Calculated properties

1. atomic nitrogen adsorbed on ruthenium (0001) with chlorine preadsorbed at 5.9 atoms/nm², lateral cell area: 1.02 nm²: rev-vdW-DF2 shortest interfacial N–Ru bond, adsorbate N to surface Ru 1.87 Å